Formula & Theory & Remark & Result \\
\hline
β-Al0.5In0.25Ga1.25O3/β-AlInxGa1−xO3 (x = 0.25) heterojunction, coherently strained to (−201)-oriented β-Ga2O3 & a dielectric-dependent hybrid+SOC & this method failed a lab check: barrier for holes & hole barrier from the first layer into the second 0.212 eV \\
2D heterostructure MoTeS/WTeSe & HSE06 with r2SCAN's spin-orbit shift & - & calculated lower sheet's gap 1.493 eV; calculated upper sheet's gap 1.490 eV \\
Pb on AlGaSb2(001) & r2SCAN with HSE06 band edges & this method failed a lab check: a barrier's change between two contacts on one III–V crystal; this method failed a lab check: a barrier's change between two nitrides or other such compounds on Si or Ge & electron barrier 0.65 eV; hole barrier 0.19 eV \\
gallium nitride (000-1) contacted by scandium diboride & DFT-r2SCAN & - & interface energy 0.11 J/m² \\
P-6m2 molybdenum monocarbide (10-10) on a F-43m zinc selenide (100) substrate & r2SCAN+rVV10 & this method failed a lab check: work of separation & work of separation 1.14 J/m² \\
AlGaN2(0001) contacted by TaCo2Ga & DFT-r2SCAN & - & interface energy 2.21 J/m² \\
largely disordered MgPt on amorphous HfSiO4 & r2SCAN with HSE06 band edges & a learned potential made the glass; doubtful & hole barrier 4.966 eV \\
titanium diselenide contact to monolayer arsenene & r2SCAN+rVV10 & - & unrelaxed work of separation 0.307 J/m²; spacing 3.14 Å; work function of the contact 5.537 eV; change of vacuum level on adding the sheet -0.272 eV \\